Task: estimate the hybrid DFT (HSE06) result for U3(BO3)2Cl12 (R-3).
Answer: theoretical band gap 2.94 eV

Task: estimate the DFT (r2SCAN) result for Si2(CN2)N2 (P42/m).
Answer: theoretical band gap 4.08 eV

Q: What does hybrid DFT (HSE06) give for Tl16La7UCl40 (Cm)?
A: The theoretical band gap is 2.58 eV.

Task: estimate the DFT (r2SCAN) result for RbTl3Ca8CoTa9NbSbO39 (P1).
Answer: theoretical band gap 1.25 eV

Q: What does hybrid DFT (HSE06) give for GeSeF2 (Pna21)?
A: The theoretical band gap is 4.18 eV.

Task: estimate the DFT (r2SCAN) result for GdHf3Ti8O23F (P1).
Answer: theoretical band gap 3.65 eV

Q: What does DFT (r2SCAN) give for Ge(CN2)2 (P-4n2)?
A: The theoretical band gap is 4.31 eV.

Task: estimate the hybrid DFT (HSE06) result for Th3NpO8 (I-43m).
Answer: theoretical band gap 3.51 eV

Task: estimate the hybrid DFT (HSE06) result for GaAlSeS (R3m).
Answer: theoretical band gap 2.25 eV

Q: What does HSE06 with spin-orbit coupling give for GeSiP2 (R3m)?
A: The theoretical band gap is 1.12 eV.

Task: estimate the r2SCAN+rVV10 result for MgRh2S4 (Fd-3m).
Answer: theoretical band gap 1.21 eV

Q: What does hybrid DFT (HSE06) give for NaTa(BO3)2 (R-3)?
A: The theoretical band gap is 5.70 eV.

Q: What does r2SCANh give for Ba23AgW7TcO48 (R3)?
A: The theoretical band gap is 2.21 eV.

Q: What does hybrid DFT (HSE06) give for TaNbO5 (I41md)?
A: The theoretical band gap is 3.10 eV.

Task: estimate the hybrid DFT (HSE06) result for KNbO3 (P4mm).
Answer: theoretical band gap 2.96 eV

Q: What does HSEsol give for EuMgIn11Al3F24 (Cmmm)?
A: The theoretical band gap is 1.93 eV.

Task: estimate the hybrid DFT (HSE06) result for Hf2TiO6 (P21/c).
Answer: theoretical band gap 4.50 eV

Q: What does hybrid DFT (HSE06) give for ZnPtO2 (P42/mmc)?
A: The theoretical band gap is 1.78 eV.

Task: estimate the DFT (r2SCAN) result for Ti2W2AlC3 (P63/mmc).
Answer: theoretical band gap 0.00 eV

Q: What does HSE06 with spin-orbit coupling give for Cu2MgGeTe4 (I-42m)?
A: The theoretical band gap is 0.67 eV.

Task: estimate the hybrid DFT (HSE06) result for Si5O(AsO4)6 (R-3).
Answer: theoretical band gap 5.86 eV

Task: estimate the r2SCAN+rVV10 result for Lu5Se6S2 (P4332).
Answer: theoretical band gap 0.00 eV

Q: What does G0W0 with spin-orbit coupling give for Li2TeO4 (P4122)?
A: The theoretical band gap is 5.63 eV.

Task: estimate the hybrid DFT (HSE06) result for Ba6WO6F6 (R-3).
Answer: theoretical band gap 4.79 eV